First-principles data

Formula; Symmetry; Theory; E_f [eV per atom]; observed
Al4V2O9; P-3c1; r²SCAN; -3.0; -
Mg4CuIn3; P4/mmm; r²SCAN; -0.1; -
Cd3ZnSe4; P-43m; r²SCAN; -0.8; -
CdSnI4; R-3m; HSE06+D3; -0.6; -
Sb2SiTe4; R-3m; vdW-DF-cx; 0.0; -
Ti4ON; I41md; r²SCAN; -1.7; -
Y6RuO12; R-3; r²SCAN; -3.3; -
SrB6; Pm-3m; r²SCAN; -0.5; formation enthalpy = -50.4 kcal/mol (298 K)
CaNiGa4; Cmcm; r²SCAN; -0.4; -
Ag4SiO4; P42/n; r²SCAN; -1.1; -
Hf2MoAl3; Cmcm; r²SCAN; -0.5; -
PrFeGe3; I4mm; r²SCAN; -0.4; -
YCu3Cr4O12; Im-3; r²SCAN+U; -2.0; -
TlScS2; P63/mmc; r²SCAN; -1.6; -
Zr4Zn2O; P4/mmm; r²SCAN; -1.0; -
Ca7LaN3; P3m1; optB86b-vdW; -0.7; -